DFT results

Ba2Ga3Si (P-6m2) by PBEsol+D3 => DOS near E_F (about ±0.4 eV) 0.587 states/eV per atom
L12 Fe3Ge, Mo_Ge, 1 in every 8 substituted by r2SCAN meta-GGA (remark: doubtful) => DOS near E_F (about ±0.4 eV) 0.591 states/eV per atom, spin polarisation in the vicinity of the Fermi level -16.60 %, maximum spin magnetic moment on a single atom 2.731 Bohr magnetons
Heusler AlCu2Ti by DFT (PBEsol) => DOS near E_F (about ±0.4 eV) 0.443 states/eV per atom
AlCr5 (Cmmm), Si_Al, 1 in every 4 substituted by DFT (PBEsol) (remark: doubtful: the moment doesn't fit the electron count, so bands are partly filled on this k-mesh) => DOS near E_F (about ±0.4 eV) 0.638 states/eV per atom, spin polarisation in the vicinity of the Fermi level 3.94 %, net spin magnetisation per cell 9.56 Bohr magnetons, maximum spin magnetic moment on a single atom 1.425 Bohr magnetons
PdPt3CaB (P6/mmm), Cu_Pd, 1 in every 6 substituted by DFT (PBEsol) => DOS near E_F (about ±0.4 eV) 0.424 states/eV per atom
Al2Nb7HfC6 (P3m1), B_C (site 6 of 6), doped with 4.17% boron by rMS-RPBEl => DOS near E_F (about ±0.4 eV) 0.231 states/eV per atom
YRh2Sn (I4/mmm), Al substituting for Sn, 1 in 8 by AM05 => DOS near E_F (about ±0.4 eV) 0.460 states/eV per atom
Sn2In6Au7 (R3) by r2SCAN+SOC => DOS near E_F (about ±0.4 eV) 0.382 states/eV per atom
Cu2Pd (I4/mmm), neutral V_Cu, 27 atoms per supercell by HSEsol => DOS near E_F (about ±0.4 eV) 0.195 states/eV per atom
In4AuPd (P4/mmm) by HSE06 hybrid DFT => DOS near E_F (about ±0.4 eV) 0.321 states/eV per atom
ZnCuAgY3Mg3 (P-6), neutral Zn_i, 27 atoms per supercell by DFT (PBEsol) (remark: doubtful: a label or description may not fit the structure that was computed) => DOS near E_F (about ±0.4 eV) 0.740 states/eV per atom
BiInMg2 (P4/mmm), P_Bi, 1 in every 8 substituted by r2SCAN+SOC => DOS near E_F (about ±0.4 eV) 0.356 states/eV per atom
Al3Au2RhZrHf2 (Amm2), neutral Hf_Au, 36 atoms per supercell by HSE12s => DOS near E_F (about ±0.4 eV) 0.444 states/eV per atom
GaV2C (P63/mmc), Si_Ga, 1 in every 8 substituted by HSE06 hybrid DFT => DOS near E_F (about ±0.4 eV) 0.394 states/eV per atom
Al3FeMn2 (P4/mmm), Tl_Al (13-fold site), 1 in every 12 substituted by HISS => DOS near E_F (about ±0.4 eV) 0.269 states/eV per atom, spin polarisation in the vicinity of the Fermi level -44.64 %, net spin magnetisation per cell 33.08 Bohr magnetons, maximum spin magnetic moment on a single atom 4.067 Bohr magnetons
Al3RhMg2 (R-3m) by HSE06 hybrid DFT => DOS near E_F (about ±0.4 eV) 0.298 states/eV per atom